| compound | symmetry | case | functional | remark | result |
|---|---|---|---|---|---|
| Sc4Al4SO11 | P1 | middle dopant pair | CHGNet 0.3.0 (machine-learned potential) | - | energy change ΔE on forming the pair from isolated defects -0.366 eV |
| Sc3ZnN2 | P63/mmc | cobalt on the zinc site (CoZn), 1 of 8 replaced | PBEsol | - | a 3.160 Å; lattice constant c 19.20 Å; average bond length at the dopant site (12 nearest neighbors) 3.018 Å; change in cell volume per atom -1.098 % |
| Sc2Bi3SbTe9 | P1 | neutral Te-on-Sc antisite (site 2 of 2), 30-atom cell | HSE06+D3(BJ) | - | theoretical occupied-unoccupied gap 0.000 eV |
| Hf2NbMoC4(11-20) surface | R3m | slab thickness = 8.0 Å | AM05 | - | electron work function 3.41 eV |
| BaPdO3(11-20) surface | P63mc | slab thickness = 8.5 Å | r2SCAN+rVV10 | - | theoretical min. direct gap 1.402 eV |
| SrCuRhSb2 | P4/nmm | - | PET-OMAD-S (machine-learned potential) | - | formation energy per atom -0.59 eV per atom |
| TaNi6Cu5(001) surface | P2/m | slab thickness = 6.1 Å | EAM (force field) | - | E_surf 1.44 J m-2 |
| Nb4AgSnC2 | P-6m2 | (11-20) surface, 4.8 Å film | PBEsol | - | E_surf 2.34 J m-2 |
| epsilon-indium monoselenide | - | gold on the selenium site (AuSe) (site 1 of 2), 1 of 16 replaced | rVV10 | - | substitutional energy 1.74 eV |
| Hf4GeSi | I422 | neutral germanium-on-silicon antisite defect (GeSi), 24-atom cell, μi = μi(pure element) | SCAN+rVV10 | doubtful: it includes the strain energy of another functional's geometry | ΔEf 0.00 eV |
| Ni2AgCuAl6 | P3m1 | - | SOGGA | - | DOS near EF (about ±0.4 eV) 0.211 states/eV per atom |
| Ta3TiRu4Ni4Pt4 | Immm | - | r²SCAN | - | V/N 14.0 Å³/atom |
| TaMoO4(100) surface | I41md | slab thickness = 10.3 Å | mBEEF | - | electron work function 4.47 eV |
| YFe2Ge2(100) surface | I4/mmm | slab thickness = 5.9 Å | HSE06 | doubtful: it includes the strain energy of another functional's geometry | E_surf 0.92 J m-2 |
| Cd5SSeTe3 | P1 | gallium on the cadmium site (GaCd) (next to 1 S, 2 Se and 1 Te), 1 of 15 replaced | optPBE-vdW | - | theoretical occupied-unoccupied gap 0.000 eV |
| Pd4Cu3As | I4/mmm | neutral vacancy on the arsenic sublattice (VAs), 32-atom cell, μi = μi(pure element) | HSE06 | doubtful: it includes the strain energy of another functional's geometry | ΔEf 1.59 eV |
| NiZnAs | P4/nmm | - | OFR2 | - | DOS near EF (about ±0.4 eV) 0.457 states/eV per atom |
| MgMnAu14 | P4/mmm | neutral O interstitial, 32-atom cell | HSEsol | doubtful | net spin magnetisation per cell 9.629 Bohr magnetons |
| In2GaAl2BAs6 | Cm | - | HSE06 | - | theoretical VBM–CBM gap 0.81 eV |
| SrPt2SnAs(010) surface | P21/m | slab thickness = 4.5 Å | PBEsol | - | E_surf 0.76 J m-2 |
| Fe2PdB2 | P4/mbm | - | PBEsol+DMFT | - | largest screened d-shell local moment in the paramagnetic phase 1.315 Bohr magnetons; largest instantaneous d-electron local moment 2.123 Bohr magnetons; quasiparticle mass enhancement 2.991 |
| K5AuBi2 | R-3m | cesium on the potassium site (CsK) (next to 6 Bi and 8 K), 1 of 20 replaced | LDA | doubtful: it includes the strain energy of another functional's geometry | substitutional energy -0.04 eV |
| AuAg12Sn3 | Amm2 | neutral vacancy on the silver sublattice (VAg) (site 6 of 7), periodic cell with 32 atoms | PBEsol | - | DOS near EF (about ±0.4 eV) 0.297 states/eV per atom |
| Mg4Rh3Ni | R-3m | neutral vacancy on the rhodium sublattice (VRh) (8-fold site), 32-atom cell, μi = μi(pure element) | r²SCAN | - | ΔEf 1.19 eV |
| K2SbBr5(100) surface | C2 | slab thickness = 11.8 Å | rMGGAC | - | electron affinity χ 3.48 eV |
| La2GeI2 | R-3m | arsenic on the germanium site (AsGe), 1 of 7 replaced | r2SCAN+D3(BJ) | doubtful | net spin magnetisation per cell 0.467 Bohr magnetons; largest on-site spin moment 0.014 Bohr magnetons |
| Cs2SbSnH | P-1 | neutral copper interstitial (Cu(i)), periodic cell with 30 atoms | LDA | - | net spin magnetisation per cell 1 Bohr magnetons; largest on-site spin moment 0.507 Bohr magnetons |
| NiAs-type aluminum phosphide(10-10) surface | - | slab thickness = 9.3 Å | r²SCAN | - | electron work function 5.88 eV |
| Ce2NiGa10 | I4/mmm | neutral vacancy on the gallium sublattice (VGa) (site 1 of 4), 26-atom cell, μi = μi(pure element) | PET-OMat-S (machine-learned potential) | - | ΔEf 0.18 eV |
| Pd3Se2 | R32 | (0001) surface, 13.0 Å film | HSE06 | - | DOS near EF (about ±0.2 eV) 0.521 states/eV per atom |
| Rh2Ni3 | - | (0001) film, ~10 Å slab cut parallel to the {111} planes of the cubic parent structure | PBEsol+SOC | - | DOS near EF (about ±0.2 eV) 1.747 states/eV per atom; largest on-site spin moment 0.817 Bohr magnetons; largest magnitude of the atomic orbital moment μL 0.062 Bohr magnetons |
| La4GeAs2 | I-42d | - | LDA | - | DOS near EF (about ±0.4 eV) 0.779 states/eV per atom |